Simulation summary

When the reaction Mo(C6H6)2 → Mo(C6H6)* + C6H6* at a full inhibitor layer of acetic acid (bound by AcOH → C2H3O2* + ½ H2; 7.4 per nm²) on bare W(110) (1.48 nm² cell, gas at 10 Pa) is calculated with transition-state theory on r2SCAN+rVV10 (remark: not checked against measurements; a surface atom is drawn up, over an unknown barrier; from a constrained structure, not a true saddle; includes a rearrangement of the surface; its electronic state is in doubt; the inhibitors move aside, over an unknown barrier; with estimated vibrations), the log10 of the attempt frequency for reaction from the adsorbed state in s⁻¹ at 250 °C is 11.0 and the log10[k(250 °C)/s⁻¹] for the adsorbed precursor state reacting is -80.6.
When an O dangling bond (backed by one Si) with added H near the interface of SiO2 on Si(001) (model 4) (3.1 Å into the amorphous SiO2 from interface 2) is calculated with HSE06 (remark: one site in one model; a lower structure may be missing; this method missed its lab check), the binding energy (positive if bound) relative to interstitial H 4.5 Å into the amorphous SiO2 (Fermi level at the VBM of Si) is 2.82 eV, the binding energy (positive if bound) relative to interstitial H 4.5 Å into the amorphous SiO2 (Fermi level at mid-gap of Si) is 2.82 eV and the binding energy (positive if bound) relative to interstitial H 4.5 Å into the amorphous SiO2 (Fermi level at the CBM of Si) is 2.62 eV.
We ran r2SCAN on Ga-doped Si3Ge (P-4m2, 3.12% of Ge sites substituted, 3.8×10²⁰ cm⁻³) (ordered alloy, neutral dopants in a periodic supercell, undoped r2SCAN lattice parameters, without SOC) (remark: not checked against measurements) and found that its penetration of the Fermi level into the valence band is 0.184 eV and its E_C − E_F is 0.701 eV.
When Si(OEt)4 adsorbed on hydroxylated monoclinic HfO2(-111), with 2.3 terminal OH, 2.3 bridging OH and 2.3 H2O per nm² (not dissociated, surface concentration 0.76E14 cm-2) is calculated with HSE06-D3//r2SCAN+rVV10 (remark: not checked against measurements), the adsorption energy (negative if bound) is -1.44 eV.